Computed values

At the r2SCAN level, a Se-for-Cu substitution in chalcopyrite copper indium ditelluride (1 of 8 replaced) shows a lattice constant a of 6.212 Å, a lattice constant c of 12.88 Å, a mean distance from the doped site to its 4 nearest neighbours of 3.018 Å and a change in volume per atom of 2.405 %. According to HSE06, the (110) facet of Sn5Te6 (No. 12) (12.4 Å thick) has a calculated band gap of 0.00 eV. According to r2SCAN, the (010) facet of Co5Pt6Cu (No. 65) (5.7 Å thick) has a net moment of 1.12 μB/atom. According to AM05, CaPbMo2O8 (No. 82) (remark: doubtful: it includes the strain energy of another functional's geometry) has an energy of formation of -2.14 eV/atom. At the r2SCAN level, a Ga-for-In substitution in NbIn (No. 139) (1 of 12 replaced) shows a lattice constant a of 9.905 Å, a lattice constant c of 3.436 Å, a mean distance from the doped site to its 12 nearest neighbours of 3.099 Å and a change in volume per atom of -1.088 %. At the LAK level, a neutral Cu antisite on the In site in ScCu2InO4 (No. 166) (32-atom simulation cell) (remark: doubtful) shows a net spin moment of the cell of 2 μB. At the revTPSS level, a Cd-for-In substitution in Mg6In2Ga (No. 189) (1 of 6 replaced) (remark: doubtful) shows a density of states within about 0.4 eV of the Fermi level of 0.321 states/eV per atom. According to r2SCAN, Ta substituting for Ge in Cu2ZnGeTe4 (I-42m) (1 in 4) (remark: doubtful: the moment doesn't fit the electron count, so bands are partly filled on this k-mesh) has a net spin moment of the cell of 0.704 μB and a largest spin moment on one atom of 0.523 μB. At the r2SCAN+D3(BJ) level, a neutral Sr vacancy (site 1 of 2) in Sr4MoAlO8 (Cmmm) (28-atom cell, from the pure elements) (remark: doubtful: it includes the strain energy of another functional's geometry) shows a defect formation energy of 4.79 eV. At the HSE06 level, the (100) surface of CuTa2O6 (Imm2) (8.5 Å film) shows an ionization energy of 8.04 eV. At the PBEsol level, the (010) facet of AgInZrTe3 (No. 11) (4.1 Å thick) shows an ionization energy of 5.37 eV. According to r2SCAN, the (11-20) surface of Zr3NbC2N2 (P-6m2) (7.9 Å film) has a density of states within about 0.2 eV of the Fermi level of 0.445 states/eV per atom. At the r2SCAN level, a Ca-for-Ba substitution in Ba2Au4Sn3Sb (No. 21) (1 of 6 replaced) shows a density of states within about 0.4 eV of the Fermi level of 0.406 states/eV per atom. According to r2SCAN, the (100) facet of Nb3Ni5Sb5 (No. 5) (9.2 Å thick) (remark: doubtful: the k-mesh, or the interpolation on it, may be too coarse) has a work function of 4.51 eV. At the r2SCAN level, BaSr2Si3O9 (R3m) shows an energy of formation of -3.06 eV/atom. At the r2SCAN level, Hf2Ge (No. 140) shows a density of states within about 0.4 eV of the Fermi level of 0.379 states/eV per atom.